We ran PBEsol (partly with r2SCAN force constants) + T-matrix and Boltzmann transport on Cu on a lattice site in diamond (C) (neutral defect with 3 unpaired electrons, concentration 1 × 10²⁰ cm⁻³) (remark: the same calculation in r2SCAN missed its lab check; leaves out scattering by the defect's spin or reorientation; from a small supercell, whose images affect the defect strongly) and found that its mean phonon-defect scattering rate from the force-constant change alone (4 THz) is 0.23 ns⁻¹, its mean phonon-defect scattering rate from the force-constant change alone (6 THz) is 1.3 ns⁻¹, its mean phonon-defect scattering rate from the force-constant change alone (8 THz) is 4.8 ns⁻¹, its mean phonon-defect scattering rate from the force-constant change alone (12 THz) is 120 ns⁻¹, its mean phonon-defect scattering rate from the force-constant change alone (16 THz) is 140 ns⁻¹ and its mean phonon-defect scattering rate from the force-constant change alone (24 THz) is 86 ns⁻¹.
When V on Hf's site in monoclinic HfO2 (P21/c) (charge +1, no free-carrier scattering, 1e20 defects/cm³) is calculated with r2SCAN + T-matrix and Boltzmann transport (remark: this method missed its lab check on dopants that give free carriers; the defect's scattering is probably a little low; the host's anharmonic force constants fit less well than usual), the mean phonon-defect scattering rate from the force-constant change alone (1.5 THz) is 6.2 ns⁻¹, the mean phonon-defect scattering rate from the force-constant change alone (2 THz) is 40 ns⁻¹, the mean phonon-defect scattering rate from the force-constant change alone (3 THz) is 75 ns⁻¹, the mean phonon-defect scattering rate from the force-constant change alone (4 THz) is 64 ns⁻¹, the mean phonon-defect scattering rate from the force-constant change alone (6 THz) is 78 ns⁻¹ and the mean phonon-defect scattering rate from the force-constant change alone (8 THz) is 110 ns⁻¹.
When C on B's site in BN (F-43m) (charge +1, no free-carrier scattering, 1e20 defects/cm³) is calculated with HSE06 (partly with r2SCAN force constants) + T-matrix and Boltzmann transport (remark: the same calculation in r2SCAN missed its lab check on dopants that give free carriers; the defect's scattering is probably a little low), the mean phonon-defect scattering rate from the force-constant change alone (3 THz) is 0.0029 ns⁻¹, the mean phonon-defect scattering rate from the force-constant change alone (4 THz) is 0.010 ns⁻¹, the mean phonon-defect scattering rate from the force-constant change alone (6 THz) is 0.065 ns⁻¹, the mean phonon-defect scattering rate from the force-constant change alone (8 THz) is 0.23 ns⁻¹, the mean phonon-defect scattering rate from the force-constant change alone (12 THz) is 1.5 ns⁻¹ and the mean phonon-defect scattering rate from the force-constant change alone (16 THz) is 6.8 ns⁻¹.
We ran PBEsol (partly with r2SCAN force constants) + T-matrix and Boltzmann transport on interstitial Ni in zinc-blende GaAs (F-43m) (neutral, 1e20 defects/cm³) (remark: the same calculation in r2SCAN missed its lab check; rough, as an atom is too loosely held to be harmonic) and found that its mean phonon-defect scattering rate from the force-constant change alone (0.5 THz) is 0.015 ns⁻¹, its mean phonon-defect scattering rate from the force-constant change alone (1 THz) is 0.41 ns⁻¹, its mean phonon-defect scattering rate from the force-constant change alone (1.5 THz) is 17 ns⁻¹, its mean phonon-defect scattering rate from the force-constant change alone (2 THz) is 56 ns⁻¹, its mean phonon-defect scattering rate from the force-constant change alone (3 THz) is 52 ns⁻¹ and its mean phonon-defect scattering rate from the force-constant change alone (4 THz) is 59 ns⁻¹.
When Sb at the In position in hexagonal InN (q = +2, defect density 1×10²⁰ cm⁻³, without phonon-carrier scattering) is calculated with HSE06 (partly with r2SCAN force constants) + T-matrix and Boltzmann transport (remark: the same calculation in r2SCAN missed its lab check on dopants that give free carriers; the defect's scattering is probably a little low), the mean phonon-defect scattering rate from the force-constant change alone (0.5 THz) is 0.0051 ns⁻¹, the mean phonon-defect scattering rate from the force-constant change alone (1 THz) is 0.087 ns⁻¹, the mean phonon-defect scattering rate from the force-constant change alone (1.5 THz) is 0.48 ns⁻¹, the mean phonon-defect scattering rate from the force-constant change alone (2 THz) is 1.8 ns⁻¹, the mean phonon-defect scattering rate from the force-constant change alone (3 THz) is 20 ns⁻¹ and the mean phonon-defect scattering rate from the force-constant change alone (4 THz) is 29 ns⁻¹.
We ran PBEsol (partly with r2SCAN force constants) + T-matrix and Boltzmann transport on Al at the Si position in zinc-blende SiC (q = -1, defect density 1×10²⁰ cm⁻³, without phonon-carrier scattering) (remark: the same calculation in r2SCAN missed its lab check on dopants that give free carriers; the defect's scattering is probably a little low) and found that its mean phonon-defect scattering rate from the force-constant change alone (2 THz) is 0.014 ns⁻¹, its mean phonon-defect scattering rate from the force-constant change alone (3 THz) is 0.071 ns⁻¹, its mean phonon-defect scattering rate from the force-constant change alone (4 THz) is 0.26 ns⁻¹, its mean phonon-defect scattering rate from the force-constant change alone (6 THz) is 2.9 ns⁻¹, its mean phonon-defect scattering rate from the force-constant change alone (8 THz) is 22 ns⁻¹ and its mean phonon-defect scattering rate from the force-constant change alone (12 THz) is 19 ns⁻¹.
We ran HSE06 (partly with r2SCAN force constants) + T-matrix and Boltzmann transport on Ge at the Be position in bromellite (BeO) (1 × 10²⁰ neutral defects per cubic centimeter) (remark: the same calculation in r2SCAN missed its lab check) and found that its mean phonon-defect scattering rate from the force-constant change alone (3 THz) is 16 ns⁻¹, its mean phonon-defect scattering rate from the force-constant change alone (4 THz) is 210 ns⁻¹, its mean phonon-defect scattering rate from the force-constant change alone (6 THz) is 180 ns⁻¹, its mean phonon-defect scattering rate from the force-constant change alone (8 THz) is 110 ns⁻¹, its mean phonon-defect scattering rate from the force-constant change alone (12 THz) is 120 ns⁻¹ and its mean phonon-defect scattering rate from the force-constant change alone (16 THz) is 160 ns⁻¹.
When Sn on Al's site in zinc-blende AlP (F-43m) (charge +1, no free-carrier scattering, 1e20 defects/cm³) is calculated with r2SCAN + T-matrix and Boltzmann transport (remark: this method missed its lab check on dopants that give free carriers; the defect's scattering is probably a little low), the mean phonon-defect scattering rate from the force-constant change alone (1 THz) is 0.0068 ns⁻¹, the mean phonon-defect scattering rate from the force-constant change alone (1.5 THz) is 0.050 ns⁻¹, the mean phonon-defect scattering rate from the force-constant change alone (2 THz) is 0.20 ns⁻¹, the mean phonon-defect scattering rate from the force-constant change alone (3 THz) is 1.5 ns⁻¹, the mean phonon-defect scattering rate from the force-constant change alone (4 THz) is 9.9 ns⁻¹ and the mean phonon-defect scattering rate from the force-constant change alone (6 THz) is 5.0 ns⁻¹.
When Sn at the Al position in w-AlN (q = +1, defect density 1×10²⁰ cm⁻³, without phonon-carrier scattering) is calculated with PBEsol (partly with r2SCAN force constants) + T-matrix and Boltzmann transport (remark: the same calculation in r2SCAN missed its lab check on dopants that give free carriers; the defect's scattering is probably a little low), the mean phonon-defect scattering rate from the force-constant change alone (2 THz) is 0.072 ns⁻¹, the mean phonon-defect scattering rate from the force-constant change alone (3 THz) is 0.49 ns⁻¹, the mean phonon-defect scattering rate from the force-constant change alone (4 THz) is 1.8 ns⁻¹, the mean phonon-defect scattering rate from the force-constant change alone (6 THz) is 24 ns⁻¹, the mean phonon-defect scattering rate from the force-constant change alone (8 THz) is 39 ns⁻¹ and the mean phonon-defect scattering rate from the force-constant change alone (12 THz) is 14 ns⁻¹.
We ran r2SCAN + T-matrix and Boltzmann transport on Ge at the Ga position in hexagonal GaN (q = +1, defect density 1×10²⁰ cm⁻³, without phonon-carrier scattering) (remark: this method missed its lab check on dopants that give free carriers; the defect's scattering is probably a little low) and found that its mean phonon-defect scattering rate from the force-constant change alone (1 THz) is 0.0034 ns⁻¹, its mean phonon-defect scattering rate from the force-constant change alone (1.5 THz) is 0.018 ns⁻¹, its mean phonon-defect scattering rate from the force-constant change alone (2 THz) is 0.061 ns⁻¹, its mean phonon-defect scattering rate from the force-constant change alone (3 THz) is 0.38 ns⁻¹, its mean phonon-defect scattering rate from the force-constant change alone (4 THz) is 1.9 ns⁻¹ and its mean phonon-defect scattering rate from the force-constant change alone (6 THz) is 11 ns⁻¹.
When H at the As position in cubic BAs (charge q = 0, with off-site relaxation of H, n_def = 1×10²⁰ cm⁻³) is calculated with r2SCAN + T-matrix and Boltzmann transport (remark: this method missed its lab check), the mean phonon-defect scattering rate from the force-constant change alone (1.5 THz) is 1.6 ns⁻¹, the mean phonon-defect scattering rate from the force-constant change alone (2 THz) is 36 ns⁻¹, the mean phonon-defect scattering rate from the force-constant change alone (3 THz) is 35 ns⁻¹, the mean phonon-defect scattering rate from the force-constant change alone (4 THz) is 110 ns⁻¹, the mean phonon-defect scattering rate from the force-constant change alone (6 THz) is 81 ns⁻¹ and the mean phonon-defect scattering rate from the force-constant change alone (8 THz) is 80 ns⁻¹.
We ran r2SCAN + T-matrix and Boltzmann transport on a Fe interstitial in beta-Ga2O3 (No. 12) (charge state +1, 3 unpaired electrons, free-carrier scattering neglected, defect concentration 1 × 10²⁰ cm⁻³) (remark: this method missed its lab check on dopants that give free carriers; the defect's scattering is probably a little low; leaves out scattering by the defect's spin or reorientation; rough, as an atom is too loosely held to be harmonic) and found that its mean phonon-defect scattering rate from the force-constant change alone (1.5 THz) is 4.2 ns⁻¹, its mean phonon-defect scattering rate from the force-constant change alone (2 THz) is 55 ns⁻¹, its mean phonon-defect scattering rate from the force-constant change alone (3 THz) is 95 ns⁻¹, its mean phonon-defect scattering rate from the force-constant change alone (4 THz) is 87 ns⁻¹ and its mean phonon-defect scattering rate from the force-constant change alone (6 THz) is 96 ns⁻¹.
We ran PBEsol (partly with r2SCAN force constants) + T-matrix and Boltzmann transport on Be at the Si position in beta-Si3N4 (No. 176) (q = -2, defect density 1×10²⁰ cm⁻³, without phonon-carrier scattering) (remark: the same calculation in r2SCAN missed its lab check on dopants that give free carriers; the defect's scattering is probably a little low; the change in the bonds probably reaches beyond the atoms calculated; this method makes the pure crystal's conductivity far too high) and found that its mean phonon-defect scattering rate from the force-constant change alone (2 THz) is 0.15 ns⁻¹, its mean phonon-defect scattering rate from the force-constant change alone (3 THz) is 1.5 ns⁻¹, its mean phonon-defect scattering rate from the force-constant change alone (4 THz) is 2.3 ns⁻¹, its mean phonon-defect scattering rate from the force-constant change alone (6 THz) is 26 ns⁻¹, its mean phonon-defect scattering rate from the force-constant change alone (8 THz) is 58 ns⁻¹ and its mean phonon-defect scattering rate from the force-constant change alone (12 THz) is 96 ns⁻¹.
When P at the Si position in zinc-blende Ge0.5Si0.5 (No. 216) (ordered cell, defect charge +1, defect density 1e20 cm⁻³, scattering by free carriers not included) is calculated with PBEsol (partly with r2SCAN force constants) + T-matrix and Boltzmann transport (remark: the same calculation in r2SCAN missed its lab check on dopants that give free carriers; the real, disordered material conducts heat much less well), the mean phonon-defect scattering rate from the force-constant change alone (0.5 THz) is 0.00035 ns⁻¹, the mean phonon-defect scattering rate from the force-constant change alone (1 THz) is 0.0088 ns⁻¹, the mean phonon-defect scattering rate from the force-constant change alone (1.5 THz) is 0.073 ns⁻¹, the mean phonon-defect scattering rate from the force-constant change alone (2 THz) is 0.52 ns⁻¹, the mean phonon-defect scattering rate from the force-constant change alone (3 THz) is 15 ns⁻¹ and the mean phonon-defect scattering rate from the force-constant change alone (4 THz) is 4.0 ns⁻¹.
When V on In's site in zinc-blende InP (F-43m) (neutral, 2 unpaired electrons, 1e20 defects/cm³) is calculated with HSE06 (partly with r2SCAN force constants) + T-matrix and Boltzmann transport (remark: the same calculation in r2SCAN missed its lab check; leaves out scattering by the defect's spin or reorientation), the mean phonon-defect scattering rate from the force-constant change alone (0.5 THz) is 0.014 ns⁻¹, the mean phonon-defect scattering rate from the force-constant change alone (1 THz) is 0.32 ns⁻¹, the mean phonon-defect scattering rate from the force-constant change alone (1.5 THz) is 2.2 ns⁻¹, the mean phonon-defect scattering rate from the force-constant change alone (2 THz) is 12 ns⁻¹ and the mean phonon-defect scattering rate from the force-constant change alone (3 THz) is 9.6 ns⁻¹.
When Ru on Al's site in zinc-blende AlAs (F-43m) (charge +1, no free-carrier scattering, 1e20 defects/cm³) is calculated with r2SCAN + T-matrix and Boltzmann transport (remark: this method missed its lab check on dopants that give free carriers; the defect's scattering is probably a little low), the mean phonon-defect scattering rate from the force-constant change alone (0.5 THz) is 0.0024 ns⁻¹, the mean phonon-defect scattering rate from the force-constant change alone (1 THz) is 0.037 ns⁻¹, the mean phonon-defect scattering rate from the force-constant change alone (1.5 THz) is 0.25 ns⁻¹, the mean phonon-defect scattering rate from the force-constant change alone (2 THz) is 1.5 ns⁻¹, the mean phonon-defect scattering rate from the force-constant change alone (3 THz) is 11 ns⁻¹ and the mean phonon-defect scattering rate from the force-constant change alone (4 THz) is 21 ns⁻¹.